Computed values

crystal, case, method, remark, "greatest depth of the Br (below the host's highest atom, negative above it) [Å]", closest approach of the projectile to any N atom [Å], closest approach of the projectile to any Si atom [Å], greatest recoil energy of any of the slab's Si atoms [eV], greatest recoil energy of any of the slab's N atoms [eV]
"β-Si3N4(0001), bare and reconstructed", "one impact of a neutral 25 eV Br atom, impacting along the normal, with in-plane distances of 1.78 Å from N (0.8 Å below the surface top) and 0.46 Å from Si (1.9 Å below the surface top), at 0 K", r2SCAN molecular dynamics, "one trajectory, not a mean", 0.88, 2.04, 1.69, 5.94, 3.17